SiH3OC(CH3)(CHC(CH3)(O)) adsorbed on Rh(111) | rev-vdW-DF2 (remark: a lower, chelated state may have been missed; some starts fell apart, so it may be short-lived) | shortest bond from adsorbate C to surface Rh 2.07 Å | shortest bond from adsorbate O to surface Rh 2.05 Å | longest C-C bond length within the adsorbate 1.51 Å | longest C-O bond length within the adsorbate 1.45 Å | O-Si bond length within the adsorbate 1.70 Å | longest Si-H bond length within the adsorbate 1.49 Å